amorphous In-Ga-Zn oxide (In:Ga:Zn = 1:3:2), Ga atom (bonded to 4 O; 3.35 Å from the defect) at an O vacancy (charge +2; the missing O was bonded to 1 Ga and 2 Zn; nearest metals Zn at 2.4 Å, Zn at 2.6 Å, Ga at 2.8 Å, Ga at 3.4 Å and Ga at 3.4 Å) by HSE06 on r2SCAN geometries (remark: such values missed their lab check; a learned potential made the glass) -> gallium-71 quadrupolar coupling C_Q 10.2 MHz
pair of neutral S and Ar atoms in vacuum, lowest electronic state found, positive when Ar carries the partial positive charge by scalar-relativistic r2SCAN -> dipole moment at a separation of 0.15 Å -0.62 D, dipole moment at a separation of 0.2 Å -0.59 D, dipole moment at a separation of 0.25 Å -0.18 D, dipole moment at a separation of 0.3 Å 0.22 D, dipole moment at a separation of 0.35 Å 0.57 D, dipole moment at a separation of 0.4 Å 0.43 D
bare (0001) face of Ru, one impact of a neutral 35 eV Ar atom, incident along the normal, aimed at a point 0.1 Å from the middle of the widest gap between the top atoms, on a line that passes 1.46 Å from Ru at the top and 1.58 Å from Ru at the top, slab at 0 K by r2SCAN molecular dynamics (remark: one trajectory, not a mean) -> E_kin of the remaining atoms at the final time step (256 fs) 3.53 eV, final potential energy gain after 256 fs 20.26 eV, final energy loss to the surrounding solid through damping after 256 fs 8.95 eV
OH-terminated amorphous Al2O3 (7.2 OH nm⁻²), Co atom (bonded to 7 C) of intact adsorbed CoCp(CO)2, coverage 0.90 × 10¹⁴ cm⁻² by r2SCAN ΔSCF on r2SCAN+rVV10 geometries (remark: its lab check passed, but had no case like this; one small patch, and a learned potential made the glass; the surface is metastable, as it has a lower form; its calibration, in a metal, may not carry over; less sure for a transition metal in a compound) -> Co 2p3/2 core-electron binding energy (CEBE) from the adsorbate-free substrate's vacuum level on a scale anchored to one measured line 786.62 eV
Cu (Fm-3m), (111) cleavage with W replacing Cu atoms at the fracture plane, W coverage 4.52 atoms nm⁻² or 1 per 4 primitive 1×1 cells, no net cell charge, cleavage through a 2.06 Å interlayer gap by r2SCAN (remark: this method missed its lab check) -> relaxed ΔW_sep per W atom (bulk-to-surface E_seg, negative if embrittling) 0.34 eV, relaxed (W_sep − W_sep,pure)/W_sep,pure 7.7 %
amorphous AlN, reaction Al-N + HCl → Al-Cl + H-N of one molecule with one Al-N bond, at one 1.85 Å bond picked for a low transition state, with the attacked Al bonded to 4 N, and the leaving N to 4 Al at angles of 88°, 92° and 113° to the bond by r2SCAN+rVV10 (remark: a learned potential made the glass; the molecule falls apart with no barrier; the attacked bond doesn't fully break) -> calculated cell bandgap at the Γ point after the reaction 2.88 eV
H atom transfer from adsorbed CH3CCH to the Si-terminated NiSi2(111) surface, leaving CH3CC* by harmonic transition-state theory on RPBE//rev-vdW-DF2 -> log10 of the forward rate coefficient in s⁻¹ at 200 °C 1.4, log10 of the forward rate coefficient in s⁻¹ at 300 °C 3.6, log10 of the forward rate coefficient in s⁻¹ at 400 °C 5.1, log10 of the backward rate constant in site⁻¹ s⁻¹ at 300 °C and unit coverages 7.3, common logarithm of the reaction probability per molecule striking the surface from the gas at 300 °C -6.3
nonpolar layered hexagonal Al0.75Sc0.25N in which the layers are held flat, beryllium substitutes for 12.5% of the cations and 4.17% of the nitrogen sites are left empty to compensate, unstressed, disorder represented by a single Al30Sc12Be6N46 quasirandom cell by r2SCAN+rVV10 -> effective number of nearest neighbors of N 4.4, average bond length of N 1.960 angstrom
unimolecular decomposition of FNO2(g) to FNO(g) and O(g) by B2GP-PLYP-D3(BJ)//ωB97X-D3(BJ) (remark: not checked against measurements) -> BDE at 0 K 2.82 eV
P21/c ZrO2 with 3.12% of the cations replaced by Zn and 3.12% by W, unstressed, disorder represented by a single Zr30ZnWO64 quasirandom cell by PBEsol (remark: not checked against measurements) -> pseudocubic short-axis length 5.119 angstrom, intermediate pseudocubic lattice parameter 5.198 angstrom, maximum pseudocubic lattice parameter 5.289 angstrom
5-layer stack of WS2 in AbA BcB CaC AcA CaC stacking, site order: bottom to top, uppercase = anion by HSE06 on r2SCAN+rVV10 geometries (remark: not checked against measurements) -> average electrostatic potential at the atoms of layer 2 relative to those of layer 1 (layers numbered from the bottom) -41.9 mV, average electrostatic potential at the atoms of layer 3 relative to those of layer 2 (layers numbered from the bottom) -49.8 mV, average electrostatic potential at the atoms of layer 4 relative to those of layer 3 (layers numbered from the bottom) -0.8 mV, average electrostatic potential at the atoms of layer 5 relative to those of layer 4 (layers numbered from the bottom) -6.2 mV
bare (111) face of Pt, one impact of a neutral 4 eV Xe atom, target at 0 K, bombarded at 45° to the normal, line of incidence 1.31 and 1.61 Å from two Pt atoms in the top surface plane, depth zero at the highest host atom, negative on the vacuum side by r2SCAN molecular dynamics (remark: one trajectory, not a mean) -> lattice kinetic energy of the slab at time 449 fs 0.45 eV
amorphous Al2O3 on amorphous InGa3Zn2O8, Ga atom (bonded to 5 O at 1.86 to 2.09 Å; 5.3 Å into the amorphous InGa3Zn2O8 from the interface) in a stack by HSE06 ΔSCF (remark: atoms' shifts narrowly missed their lab check; one small model of the interface) -> Ga 2p XPS peak shift towards higher binding energy from the average position inside the amorphous InGa3Zn2O8 -0.21 eV
elementary step SiHF* → SiF* + H* over the silicon-terminated (021) facet of C49-phase TiSi2 (axis convention a < c < b) by RPBE//rev-vdW-DF2 (remark: not checked against measurements) -> reaction energy at infinite separation of the adsorbed species -0.40 eV
clean NiSi(010) slab (Miller indices referred to the Pnma cell with b shortest), intact adsorbed AsH3, coverage 0.89 × 10¹⁴ cm⁻² by r2SCAN on r2SCAN+rVV10 geometries (remark: the thin slab distorts; the surface is metastable, as it has a lower form; at best metastable, as a reacted form is lower) -> work function with the adsorbate present 4.24 eV
wurtzite CoO(0001) with 5.7 bridging OH per nm² (a model of native cobalt oxide), reaction Mo(NMe2)4 → Mo(NMe2)3* + NMe2* (with further changes of bonds; Mo(NMe2)4 = tetrakis(dimethylamido)molybdenum), slab cell with a surface area of 1.40 nm² by HSE06-D3(BJ)//r2SCAN+rVV10 (remark: r2SCAN+rVV10 missed its lab check on barriers; an electron probably moves on adsorption; includes a rearrangement of the surface) -> activation barrier from the adsorbed state 0.83 eV
the Σ83 (735)[11-2] symmetric tilt grain boundary in diamond-cubic Si by r2SCAN (remark: from thin grains and few k-points, so it can be tenths of an eV off) -> highest occupied level relative to the bulk valence band maximum -0.10 eV, lowest unoccupied level relative to the bulk conduction band minimum 0.23 eV
amorphous In-Zn-O with In:Zn = 1:3, Zn atom (bonded to 4 O; 3.93 Å from the defect) at interstitial H (charge -1; as H on metal; nearest metals Zn at 1.6 Å, Zn at 1.9 Å, In at 2.9 Å, Zn at 3.0 Å and Zn at 3.0 Å) by r2SCAN (remark: not checked against measurements; a learned potential made the glass; usually not the lowest form at this charge; without the cell's charged background, about 0.2 eV higher per unit of positive charge; with the core hole its sign may differ) -> initial-state chemical shift of the Zn 1s binding energy from its mean in the defect-free film -0.15 eV, initial-state contribution to the Zn 1s binding energy shift, referenced to the same atom with no defect present 0.14 eV
HfZrO4 (P-1), La on Hf's site, an ordered alloy by HSE06 (remark: less sure for a partly filled d or f shell; the host's gap may be too narrow; not checked against measurements) -> (+/−) transition level above the valence band 0.92 eV, (+/−) transition level below the conduction band 4.53 eV
tetragonal (P42/nmc) Hf0.5Zr0.5O2 with Y on 12.5% of the cation sites and W on 6.25% of the cation sites, stress-free, one quasi-random Hf13Zr13Y4W2O64 cell by LDA (remark: the same calculation in r2SCAN+rVV10 missed its lab check; the tetragonal cell is distorted, and is tetragonal only on average; the atoms moved further after the cell was relaxed, which leaves some stress) -> tr(ε^S)/3 (static, relative) 31.7, lowest eigenvalue of the clamped static dielectric tensor 24.5, middle principal static relative permittivity at fixed strain 34.7, largest principal static ε_r at constant strain 36.1
conversion of surface-bound Al(CH3)2 and WF6 into surface-bound Al(CH3)2F and WF5 on W(110) by harmonic transition-state theory on r2SCAN+rVV10//rev-vdW-DF2 (remark: the same calculation in rev-vdW-DF2 missed its lab check on barriers; a bond is so stretched that an adsorbate may be little more than its pieces; only an estimate, as no saddle converged) -> log10 of the backward rate constant in site⁻¹ s⁻¹ at 300 °C and unit coverages -10.2
4H-SiC (P63mc) with P on 1.56% of the Si sites (7.6×10²⁰ cm⁻³), periodic array of neutral dopants, site beside 4 C (quasi-cubic), at the undoped r2SCAN lattice, site symmetry 3m, no spin-orbit coupling by LAK on r2SCAN geometries (remark: not checked against measurements; another form is close in energy, and other methods may prefer it) -> scattering potential of the dopant for conduction electrons (product of cell volume and r.m.s. matrix element, wave vector change 1.18 Å⁻¹, 0.00 eV from the band edge) 20 eV Å³
alpha-quartz GeO2, V(Ge)–H(i), charge -1, atom: O with 1 H at 1.02 Å and 1 Ge at 1.72 Å, 1.0 Å from the defect by r2SCAN -> O Bader charge q (ground state) -1.26 e, shift in the QTAIM atomic charge of O from its value in the defect-free crystal 0.00 e
WCl5 + SiI3 → WCl4 + SiClI3 reaction with all species adsorbed on the Si-terminated (112) surface of the tetragonal phase of WSi2 by r2SCAN+rVV10//rev-vdW-DF2 (remark: the same calculation in rev-vdW-DF2 missed its lab check; a much lower path may exist; a reactant or product has no intact minimum; further bonds break past the saddle) -> E_a relative to separately adsorbed reactants 1.42 eV
adsorbed (CH3)3CN on the (111) surface of molybdenum, lateral cell area: 1.2 nm² by rev-vdW-DF2 (remark: the surface itself rearranges; a forced packing, past saturation) -> work function Φ at 5.8 nm⁻² 2.97 eV, average QTAIM (Bader) charge per adsorbate at 5.8 nm⁻² -0.89 e
amorphous In-Zn-O with In:Zn = 1:2, O atom (bonded to 1 In and 3 Zn at 1.94 to 2.26 Å), defect-free, melt-quenched sample 1 by LAK on r2SCAN geometries (remark: such values missed their lab check; a learned potential made the glass) -> ¹⁷O quadrupolar coupling constant C_Q 2.79 MHz
a-In–Ga–Zn–O with cation ratio In:Ga:Zn = 1:1:2, O atom (neighbours Zn at 1.92 Å (which has 5 O), Ga at 2.06 Å (6 O), Zn at 2.08 Å (4 O), In at 2.12 Å (6 O)), sample 2, generated by quenching, no defect introduced, smeared by 1 eV, energy axis anchored to the peak position measured for ZnO by r2SCAN with half a core hole (remark: such values missed their lab check; a learned potential made the glass) -> onset energy of the oxygen K-edge NEXAFS spectrum at the 0.25 Mb level 532.11 eV, centroid energy of the O K-edge absorption spectrum between 528 and 548 eV 538.95 eV, X-ray absorption peak energy E_p (O K edge, 1st of 3 peaks) 535.3 eV, photon energy of O K-edge absorption peak 2 of 3 538.2 eV, O K-edge photoabsorption peak location (no. 3 of 3) 546.3 eV
Sc3Rh5B2 (P4/mbm), cell and coordinates from the r²SCAN meta-GGA by LAK -> Sharvin conductance per unit area through the (001) plane 0.549 ×10¹⁵ S/m², Sharvin conductance per unit area through the (100) plane 0.275 ×10¹⁵ S/m², Sharvin conductance per unit area through the (110) plane 0.248 ×10¹⁵ S/m², Sharvin conductance per unit area through the (101) plane 0.538 ×10¹⁵ S/m², Sharvin conductance per unit area through the (111) plane 0.528 ×10¹⁵ S/m²
the second transition state in the aqueous cleavage of the Si-N bond of Si(NH2)3-N(SiH3)2 (a cluster model of silicon nitride) by two HF, 3 further explicit waters, etchant at 1 mol/L, its parts already together, associative path; at this point: 2 H transfers by ωB97M-V/SMD//B3LYP-D4 -> Wiberg bond index of the Si–N bond to the leaving group 0.72, IAO partial charge of the central Si 1.76 e, IAO charge q(N) of the leaving atom -1.32 e
the intermediate in the aqueous cleavage of the Si-C bond of Si(OH)3-C2H5 (a cluster model of a low-k film, as made or after a plasma) by HF, 3 further explicit waters, etchant at 1 mol/L, associative path; at this point: adduct by ωB97M-V/SMD//B3LYP-D4 -> Wiberg bond index of the Si–C bond to the leaving group 0.74, IAO partial charge of the central Si 1.82 e, IAO charge q(C) of the leaving atom -0.73 e, Wiberg bond order of the new Si–F bond 0.44
interstitial F at the Σ9 symmetric tilt grain boundary (221)[1-10] in RuAl (CsCl prototype), one segregated atom for every 0.80 nm² of boundary by PBEsol (remark: not checked against measurements) -> solute-induced change in the work of separation per solute atom in the Rice-Wang model, lowest-energy site on either fracture surface (negative = embrittling) -2.53 eV
bixbyite In2O3, V(In) center, charge 0, spin 1/2, on the In site with 6 O at a mean 2.19 Å, about C2 symmetry, nucleus: In with 6 O at 2.10 to 2.31 Å, 4.47 Å from the atom with the most spin, mean of 2 alike by DD-PBE0 on HSE06 geometries (remark: the isotropic part lacks core polarization) -> isotropic hyperfine coupling constant a_iso for ¹¹⁵In -2.26 MHz, anisotropic ¹¹⁵In hyperfine interaction constant b (A∥ = a + 2b) 0.14 MHz